When In2Ti2O7 (C2/m) is calculated with HSE06 hybrid DFT, the computed electronic band gap is 4.86 eV.